Computed values

Within GGA-PBEsol, ZrNiSi$_2$(100) surface (space group Pmn2$_1$, #31) (3.9 Å thick) (remark: doubtful) is found to have a N(E) within ~0.2 eV of E$_F$ of 0.452 states/eV per atom.

Within r²SCAN, the (101) surface of SrFe2As2 (space group I4/mmm) (11.3 Å film) is found to have a N(E) within ~0.2 eV of E$_F$ of 0.541 states/eV per atom, a spin polarization P close to the Fermi level of 4.73 % and a maximum local spin moment of 2.702 μ_B.

Within GGA-PBE, NiCoO$_2$(11$\bar{2}$0) surface (space group R$\bar{3}$m, #166) (7.0 Å thick) is found to have a N(E) within ~0.2 eV of E$_F$ of 0.698 states/eV per atom.

The (010) surface of Ti2HfCN2 (space group Imm2) (8.7 Å film) was studied in GGA-PBEsol, where its N(E) within ~0.2 eV of E$_F$ equals 0.282 states/eV per atom.

Within GGA-PBE, MnZn(110) surface (space group Pm$\bar{3}$m, #221) (6.2 Å thick) is found to have a N(E) within ~0.2 eV of E$_F$ of 0.837 states/eV per atom, a spin polarization P close to the Fermi level of -54.34 % and a maximum local spin moment of 3.350 μ_B.

A sheet of FeSe (space group P4/nmm) (2 layers) was studied in rev-vdW-DF2 (remark: doubtful), where its N(E) within ~0.2 eV of E$_F$ equals 0.737 states/eV per atom.

Within GGA-PBEsol, rock-salt zirconium nitride is found to have a N(E) within ~0.2 eV of E$_F$ of 0.330 states/eV per atom and a Fermi-surface average of v$_F$ of 10.35 10⁵ m/s.

4H-silver(0001) surface (4.7 Å thick) was studied in LDA (VWN) (remark: doubtful), where its N(E) within ~0.2 eV of E$_F$ equals 0.298 states/eV per atom.